Within HSE06, an Al-on-Si substitution in Fe-langasite Sr3Fe3Si2NbO14 (1 of 6 replaced) (remark: not the ground state) is found to have a theoretical maximum gap around the Fermi energy of 3.225 eV, a theoretical highest occupied to lowest unoccupied eigenvalue gap of 0.000 eV, a total spin moment per cell of 44 Bohr magnetons and a highest spin moment of any atom of 3.999 Bohr magnetons.

Within MACE-MPA-0 (machine-learned potential), a neutral O-site vacancy (site 2 of 4) in TiSi3O8 [Pmmm] (36-atom simulation cell, with respect to the elemental phases) is found to have an energy of formation of 5.88 eV.

Within PET-OMat-S (machine-learned potential), Sn3Ge3S4Te2 [Cm] is found to have a compression modulus of 24 GPa.

Within r2SCAN, a (100) slab of Pd4Au5 intermetallic [I4/mmm] (t_film = 8.5 Å) is found to have an E_vac − E_F of 4.96 eV.

Within HSE06, a (010) slab of Zr6IrCu5 intermetallic [Cmmm] (t_film = 13.6 Å) is found to have an E_vac − E_F of 3.69 eV.

Within PBEsol, a Mo-on-Nb substitution in Nb2GaC MAX phase (1 of 16 replaced) is found to have a substitutional energy of 0.80 eV.

Within r2SCAN, a (101) slab of HfVAu4 intermetallic [P4/mmm] (t_film = 12.8 Å) is found to have a nearest-neighbor distance averaged over all atoms of 2.785 Å, a film thickness measured between the outermost atomic centers of 11.88 Å and a separation of the closest pair of atoms of 2.696 Å.

A (100) film of Co3Pt4Ni2 intermetallic (around 8 Å in thickness, indices relative to the ordered structure's axes) was studied in PBEsol, where its N(E) within ~0.2 eV of E_F equals 1.210 states/eV per atom, its near-E_F spin polarization equals -59.99 % and its highest spin moment of any atom equals 2.042 Bohr magnetons.